DFT results

* AlGa6As7 (R3m): DFT-HSE06 calculated minimum direct band gap 1.454 eV
* hcp Fe, +1% strain applied along the [1-100] axis: DFT-PBEsol calculated E_gap 0.00 eV; vs expt.: unstrained Fe (phase not stated): band gap 0 eV (a metal, no gap)
* Au2ZnGeS2Se2 (Fmm2): DFT (LDA) (remark: doubtful: it includes the strain energy of another functional's geometry) formation enthalpy -0.20 eV per atom
* FeSn2 (Fddd): DFT (LDA) (remark: doubtful: it includes the strain energy of another functional's geometry) formation enthalpy 0.09 eV per atom
* GaBAl3O8 (Cm): DFT-r2SCAN calculated E_gap 0.00 eV
* IrCr2SbO8 (Cmmm): DFT-PBEsol atomic volume 10.4 Å³/atom
* güggenite (MgCu2O3), [100]–[001] shear strain: +1.5%: SCAN density of states within about 0.4 eV of the Fermi energy 0.348 states/eV per atom
* MnCr2GeSe6 (R3): DFT-PBEsol formation enthalpy -0.36 eV per atom